- methylated a-SiO2 representing SiOCH, with surface densities of 2.8 nm⁻² for Si-CH3 and 1.4 nm⁻² for OH, reaction O-[C4H12NSi]* + MoCl5 → O-MoCl4* + [C4H12NSi]Cl at a full inhibitor layer of bis(dimethylamino)dimethylsilane (bound by SiMe2(NMe2)2 + H* → SiC4H12N* + C2H7N; 0.7 per nm²), 1.45 nm² supercell: optB88-vdW//r2SCAN+rVV10 (remark: not checked against measurements; one patch of a glass that a learned potential made; the adsorbed precursor is ionized, so this holds only at about one per cell; the slab may have a lower form) reaction barrier from the adsorbed state 2.79 eV
- underdense amorphous InGaZnO4 of density 5.24 g/cm³, O atom (bonded to 1 In, 1 Ga and 2 Zn; to 1 In, 1 Ga and 1 Zn without the defect; 3.48 Å from the defect) at interstitial H (charge -1; as a hydroxyl; nearest metals Zn at 2.7 Å, In at 2.7 Å, Ga at 3.0 Å, Ga at 3.1 Å and In at 3.2 Å): r2SCAN (remark: such values missed their lab check; a learned potential made the glass; metals trap two of the electrons, and in HSE06 such forms are almost never as stable as charge +1; includes a lasting rearrangement of the glass) ¹⁷O quadrupolar coupling constant C_Q 3.21 MHz, electric field gradient asymmetry parameter 0.44